According to transition-state theory on rev-vdW-DF2//r2SCAN+rVV10, the reaction [C7H7N]H* + Hf(NMe2)4 → [C7H7N]Hf(NMe2)3* + HNMe2 (Hf(NMe2)4 = tetrakis(dimethylamido)hafnium) at a full inhibitor layer of p-toluidine (bound by toluidine + OH* → C7H8N* + H2O; 4.2 per nm²), less one molecule per cell, on a-HfO₂ with an OH site density of 6.7 sites/nm² (1.19 nm² periodic slab, gas held at 10 Pa) (remark: not checked against measurements; an unconfirmed saddle; one patch of a glass that a learned potential made; other bonds change too; with estimated vibrations) has a Arrhenius activation energy of the reaction from the adsorbed state (250 °C) of 2.05 eV, a log10 of the rate constant of the reaction from the adsorbed state in s⁻¹ (250 °C) of -10.7, a log10 of the reverse rate constant in s⁻¹ (250 °C) of 9.6 and a log10 of the reaction probability per collision (250 °C) of -23.8. According to transition-state theory on r2SCAN+rVV10, the reaction O-H* + Ni(dmap)2 → O-Ni(dmap)* + Hdmap (Ni(dmap)2 = bis(1-dimethylamino-2-propoxo)nickel) on a-SiO₂ with an OH site density of 4.1 sites/nm² (1.45 nm² periodic slab, gas held at 10 Pa) (remark: this method missed its lab check on sticking probabilities; a spin crossing wasn't calculated; a structure isn't fully relaxed; an unconfirmed saddle; its electronic state is in doubt; one patch of a glass that a learned potential made; the path was followed in a higher electronic state; the slab has a lower form; with estimated vibrations) has a Arrhenius activation energy of the reaction from the adsorbed state (250 °C) of 0.51 eV, a log10 of the prefactor of the reaction from the adsorbed state in s⁻¹ (250 °C) of 9.9, a log10 of the rate constant of the reaction from the adsorbed state in s⁻¹ (250 °C) of 5.0, a log10 of the reverse rate constant in s⁻¹ (250 °C) of 5.9 and a log10 of the reaction probability per collision (250 °C) of 0.0.